{"formula": "AlVO4", "sg": "P-1", "xc": "r2SCAN", "net spin moment [μB/atom]": 0.00}
{"formula": "Cs8Na4La4H8OF14", "sg": "#25", "xc": "r2SCAN0", "theoretical band gap [eV]": 4.83}
{"formula": "MnFeAl3Si", "sg": "#38", "xc": "HSE06", "theoretical smallest valence-to-conduction band separation at the same k-point [eV]": 0.21}
{"formula": "Ti2Al5Ge", "sg": "P-4m2", "xc": "r2SCAN", "theoretical band gap [eV]": 0.00}
{"formula": "KNi4P3", "sg": "#123", "xc": "PBEsol", "cell volume per atom [A^3/atom]": 15.4}
{"formula": "BaSr3Hf2O7S", "sg": "Cmmm", "xc": "r2SCAN", "ΔHf [eV atom⁻¹]": -3.36}
{"formula": "MgAl2O4 spinel", "sg": "Fd-3m", "case": "(100) surface", "xc": "r2SCAN+rVV10", "E_surf [J/m²]": 1.79, "lab value": "MgAl2O4 (spinel, Fd-3m): mean surface energy 1.8 J/m² (surface enthalpy, derived indirectly, oxide melt solution calorimetry)"}
{"formula": "Pd8BrF15", "sg": "#146", "case": "(12-32) slab", "xc": "r2SCAN", "remark": "may be polar", "E_surf [J/m²]": 0.58}
{"formula": "ScHf4O9(OH)", "sg": "#29", "xc": "r2SCAN", "remark": "with most of the surface rearranged", "weighted surface energy γ̄ (Wulff shape) [J/m²]": 0.76, "Wulff area fraction of the main facet family [%]": 61, "Wulff shape elongation": 1.05}
{"formula": "BaGe(BO3)2", "sg": "#148", "xc": "r2SCAN+rVV10", "ρ_calc [g/cm3]": 4.68, "formation energy with respect to competing phases [meV atom⁻¹]": 23, "atomisation energy per atom [eV atom⁻¹]": 6.19}
{"formula": "SrSiO3 (strontium metasilicate)", "sg": "#15", "xc": "r2SCAN", "ΔHf [eV atom⁻¹]": -3.19, "lab value": "SrSiO3 (monoclinic, C2): formation enthalpy -1634 kJ/mol (298 K)"}
{"formula": "La5Y3O12", "sg": "P3m1", "xc": "HSE06", "theoretical band gap [eV]": 5.38}